First-principles data

Calculations on Ti4TaCo in Cmmm with r2SCAN meta-GGA yield a site moments (Ta) of 0.20 μB and a site moments (Co) of 1.46 μB.

With r2SCAN meta-GGA, we obtain for Pt₄Fe in I4/m, #87 a nearest neighbours (Pt–Pt) of 2.72 Å and a nearest neighbours (Fe–Pt) of 2.73 Å.

With r2SCAN meta-GGA, we obtain for InFeMn₇Nb₃ in P3m1, #156 a plasma frequency of 1.18 eV, a rms Fermi velocity of 1.01 ×10⁵ m/s, a resistivity times mean free path of 38.6 ×10⁻¹⁶ Ω m², a lowest plasma frequency of 1.10 eV, a highest plasma frequency of 1.22 eV and a resistivity times mean free path along best axis of 36.1 ×10⁻¹⁶ Ω m².

With r2SCAN meta-GGA, we obtain for AgPtSr₂ in P4/mmm, #123 a states at Fermi level with spin-orbit coupling of 0.52 per eV per atom.

Calculations on Zr₄CNS₂ in P3̄m1, #164 with r2SCAN meta-GGA yield an electrons per atom (filled shells, Zr 4d) of 2.8, a band centre from the Fermi level (filled shells, Zr 4d) of -3.62 eV, an electrons per atom (filled shells, C 2p) of 3.3, a band centre from the Fermi level (filled shells, C 2p) of -3.70 eV, an electrons per atom (filled shells, N 2p) of 4.1 and a band centre from the Fermi level (filled shells, N 2p) of -5.62 eV.

With r2SCAN meta-GGA, we obtain for ordered YMg₀.₂Zn₀.₈ in P4/mmm, #123 a mean Bader charge (Y) of 1.39 e, a mean Bader charge (Mg) of -0.69 e and a mean Bader charge (Zn) of -1.57 e.

Calculations on Zr3SnO in Cmcm with r2SCAN meta-GGA yield a permittivity at 633 nm (ε1) of 2.0 and a permittivity at 633 nm (ε2) of 19.

Calculations on AlAg₂SrSi in Imm2, #44 with r2SCAN meta-GGA yield a field gradient Vzz (Sr) of 2.75 ×10²¹ V/m², a field gradient's asymmetry (Sr) of 0.75, a quadrupole coupling size (Sr) of 20.3 MHz, a highest NQR line (Sr) of 3.22 MHz, a field gradient Vzz (Al) of 1.43 ×10²¹ V/m² and a field gradient's asymmetry (Al) of 0.73.

With r2SCAN meta-GGA, we obtain for V3Rh2Ir3 in Immm a unscreened plasma energy of free electrons of 4.77 eV, a least unscreened plasma energy over polarisations of 4.18 eV, a sunlight absorbed by an opaque piece of 32 %, a daylight through a 10 nm film of 8 %, a width of hyperbolic range of 0.00 eV and a mean interband ε2 from 800 to 2500 nm of 60.

With r2SCAN meta-GGA, we obtain for RuCr₂C in R3m, #160 a unscreened plasma energy of free electrons of 3.37 eV, a least unscreened plasma energy over polarisations of 2.48 eV, a lowest plasmon of 11.81 eV, a plasmonic quality −ε1/ε2 at 633 nm of 0.12, a sunlight absorbed by an opaque piece of 32 % and a daylight through a 10 nm film of 9 %.

With r2SCAN meta-GGA, we obtain for Li2IrIn in F-43m a nearest neighbours (Li–In) of 2.71 Å, a nearest neighbours (Li–Ir) of 2.71 Å and a nearest neighbours (Li–Li) of 2.71 Å.

With r2SCAN meta-GGA, we obtain for Ga₂RuTh in P2₁/m, #11 a field gradient Vzz (Th) of 18.2 ×10²¹ V/m², a field gradient's asymmetry (Th) of 0.24, a quadrupole coupling size (Th) of 1370 MHz, a highest NQR line (Th) of 406 MHz, a field gradient Vzz (Ru) of 17.6 ×10²¹ V/m² and a field gradient's asymmetry (Ru) of 0.10.

With r2SCAN meta-GGA, we obtain for Cu6Au2Ga in C2/m a states at the Fermi level per eV per atom of its element (Cu 3d) of 0.089, a states at the Fermi level per eV per atom of its element (Au 5d) of 0.089, a states at the Fermi level per eV per atom of its element (Ga 4s) of 0.11 and a states at the Fermi level per eV per atom of its element (Ga 4p) of 0.47.

Calculations on NpTlLiF₆ in P3̄1c, #163 with r2SCAN+U yield a sizes of spin moments (with spin-orbit coupling, Np) of 2.45 μB and a net spin moment (with spin-orbit coupling) of 2.87 μB per formula unit.

Calculations on Ac₃Si₂O₇Cl₃ in P2₁, #4 with r2SCAN meta-GGA yield a formation energy of -3.37 eV per atom.

Calculations on WPaBa₂O₆ in Fm3̄m, #225 with r2SCAN+U yield a mean Bader basin volume (Ba) of 23.4 Å³, a mean Bader basin volume (Pa) of 15.0 Å³, a mean Bader basin volume (W) of 12.6 Å³ and a mean Bader basin volume (O) of 13.8 Å³.

With r2SCAN+U, we obtain for Sr2InMoO6 in P21/c a field gradient Vzz (Sr) of -4.95 ×10²¹ V/m², a field gradient's asymmetry (Sr) of 0.33, a quadrupole coupling size (Sr) of 36.5 MHz, a highest NQR line (Sr) of 6.03 MHz, a field gradient Vzz (In) of 7.37 ×10²¹ V/m² and a field gradient's asymmetry (In) of 0.23.

Calculations on La₄Sb₂AsN₂ in C2/m, #12 with r2SCAN+rVV10 yield a wavelength (dip in reflectance) of 610 nm and a reflectance (dip in reflectance) of 25 %.

Calculations on RhTlRb₂Cl₆ in Fm3̄m, #225 with HSE06 hybrid DFT yield a calculated band gap of 2.44 eV.

Calculations on La3Ta2N6 in I4/mmm with r2SCAN meta-GGA yield a bulk modulus of 172 GPa.

With r2SCAN meta-GGA, we obtain for Ca2PdSn in Amm2 a nearest neighbours (Pd–Sn) of 2.64 Å, a nearest neighbours (Ca–Pd) of 3.02 Å and a nearest neighbours (Ca–Sn) of 3.20 Å.

With r2SCAN meta-GGA, we obtain for GaZn₃Pt₄Ca₂ in P4̄m2, #115 a resistivity times mean free path along worst axis of 23.8 ×10⁻¹⁶ Ω m².

Calculations on TmNa₃Cl₆ in R3̄, #148 with r2SCAN+rVV10 yield a nearest neighbours (Tm–Cl) of 2.59 Å and a nearest neighbours (Na–Cl) of 2.72 Å.

Calculations on NaMnF3 in Pnma with r2SCAN+U yield a largest spin moment within a sphere of 4.25 μB, a mean spin splitting in the top 1 eV of filled states of 0.002 eV, a mean spin splitting in the bottom 1 eV of empty states of 0.005 eV and a best other order less best altermagnet of 3.3 meV per magnetic atom.